Calculated properties

| crystal | symmetry | case | theory | result |
|---|---|---|---|---|
| V4Mn2C5 | #12 | (10-1)-oriented surface | r²SCAN | surface energy σ 1.66 J m-2 |
| SnGe2Sb | Imma | - | r²SCAN | density 5.46 g/cm³; energy above the lowest-energy combination of other phases 60 meV/atom; cohesive energy 3.34 eV per atom; N(E_F) 0.02 per eV per atom |
| Cr2InSi | P1 | - | r²SCAN | total magnetic moment per atom 0.01 μ_B/atom |
| BaNi2SiO6 | #1 | - | r²SCAN+U | computed smallest direct gap 1.26 eV |
| AsTeO4Br | #2 | - | r²SCAN+rVV10 | volume per atom 16.9 Å^3/atom |
| Fe(OH)3·H2O | #146 | - | r²SCAN+U+rVV10 | E_form -1.19 eV per atom |
| Zr2Mo2Si | #129 | - | r²SCAN | total magnetic moment per atom 0.00 μ_B/atom |
| FrWCl7 | #2 | - | r²SCAN | volume per atom 30.2 Å^3/atom |
| Pb2CuSi2O7Cl | #100 | - | HSE | computed electronic band gap 1.36 eV |
| NbSi | #63 | - | r²SCAN | E_form -0.61 eV per atom |
| Mg9Nb7O24 | #146 | - | r²SCAN | density 4.74 g/cm³; energy above the lowest-energy combination of other phases 90 meV/atom; cohesive energy 6.07 eV per atom; N(E_F) 0.16 per eV per atom |
| YReFe2B2 | #166 | - | r²SCAN | E_form -0.26 eV per atom |
| LuRhO3 perovskite | - | no spin | r²SCAN | density 9.79 g/cm³; cohesive energy 6.07 eV per atom |
| Si3As2Se3 | #5 | - | r²SCAN+rVV10 | E_form -0.30 eV per atom |
| Pd7Se4 | #18 | - | r²SCAN | volume per atom 17.6 Å^3/atom |
| SrNbWO6 | #11 | - | r²SCAN | E_form -2.83 eV per atom |